Computed values

intermetallic SmZnTl [P6$_3$/mmc, hexagonal] was studied in r2SCAN, where its wavelength of the dip in R(λ) equals 510 nm and its reflectance at the dip equals 44 %.